First-principles data

amorphous Ga-Zn-O with Ga:Zn = 2:1, Ga atom (bonded to 5 O; 3.95 Å from the defect) at an O vacancy (charge 0; the missing O was bonded to 2 Ga and 1 Zn; nearest metals Ga at 1.5 Å, Ga at 1.6 Å, Zn at 1.6 Å, Zn at 3.7 Å and Ga at 3.8 Å)
functional: DFT-r2SCAN
remark: not checked against measurements; a learned potential made the glass; with the core hole its sign may differ
initial-state Ga 1s binding-energy shift (relative to its element's mean in the defect-free film): -0.09 eV
initial-state Ga 1s binding-energy shift (relative to the same atom without the defect): 0.07 eV

amorphous Ga-Zn-O with Ga:Zn = 1:1, Ga atom (bonded to 4 O; 3.82 Å from the defect) at an O vacancy holding one H (charge -1; as H on metal; the missing O was bonded to 1 Ga and 2 Zn; nearest metals Zn at 1.5 Å, Zn at 2.1 Å, Ga at 2.7 Å, Ga at 2.9 Å and Ga at 3.4 Å)
functional: DFT-r2SCAN
remark: not checked against measurements; a learned potential made the glass; metals trap two of the electrons; without the cell's charged background, about 0.2 eV higher per unit of positive charge; with the core hole its sign may differ
initial-state Ga 1s binding-energy shift (relative to its element's mean in the defect-free film): -0.11 eV
initial-state Ga 1s binding-energy shift (relative to the same atom without the defect): -0.19 eV

amorphous In-Ga-O with In:Ga = 1:2, Ga atom (bonded to 4 O; 3.77 Å from the defect) at interstitial H (charge -1; as H on metal; nearest metals Ga at 1.5 Å, Ga at 2.5 Å, Ga at 3.0 Å, Ga at 3.1 Å and Ga at 3.3 Å)
functional: DFT-r2SCAN
remark: not checked against measurements; a learned potential made the glass; usually not the lowest form at this charge; without the cell's charged background, about 0.2 eV higher per unit of positive charge; with the core hole its sign may differ
initial-state Ga 1s binding-energy shift (relative to its element's mean in the defect-free film): 0.04 eV
initial-state Ga 1s binding-energy shift (relative to the same atom without the defect): -0.36 eV

amorphous In-Ga-O with In:Ga = 1:5, Ga atom (bonded to 4 O; 3.50 Å from the defect) at an O vacancy holding one H (charge -1; as H on metal; the missing O was bonded to 3 Ga; nearest metals Ga at 1.8 Å, Ga at 1.8 Å, Ga at 2.6 Å, Ga at 3.4 Å and Ga at 3.5 Å)
functional: DFT-r2SCAN
remark: not checked against measurements; a learned potential made the glass; metals trap two of the electrons, and in HSE06 such forms are almost never as stable as charge +1; includes a lasting rearrangement of the glass; without the cell's charged background, about 0.2 eV higher per unit of positive charge; with the core hole its sign may differ
initial-state Ga 1s binding-energy shift (relative to its element's mean in the defect-free film): 0.05 eV
initial-state Ga 1s binding-energy shift (relative to the same atom without the defect): -0.04 eV